DFT results

Si (silicon), Bi_Si-S_Si complex, charge state 0, total spin 1/2, point group approx. Cs
functional: r2SCAN on HSE06 geometries
remark: probably depends on the cell's size
total spin population on the Bi atoms: 0.01 electrons
total spin population on the S atoms: 0.03 electrons
total spin population on the Si atoms: 0.96 electrons